| Crystal | Space group | System | Theory | Remark | Surface energy γ [J/m²] | observed |
|---|---|---|---|---|---|---|
| quartz (SiO2) | P3221 | (0001) slab, 9.1 Å film | CHGNet 0.3.0 (machine-learned potential) | - | 2.2 | SiO2 (quartz, P3121): mean surface energy 0.78 J/m² (powder) |
| beta-Si3N4 | P63/m | (0001) slab, 7.3 Å film | DFT (PBE) | doubtful: it includes the strain energy of another functional's geometry | 2.7 | Si3N4 (phase not stated): mean surface energy 1.8 J/m² (clean powder surface) |
| alpha-PbF2 | - | (010) slab, 7.7 Å film | DFT (r2SCAN) | - | 0.3 | - |
| Ga1 In1 N2 | P3m1 | (11-20) slab, 5.0 Å film | r²SCAN+D4 | doubtful: it includes the strain energy of another functional's geometry | 1.8 | - |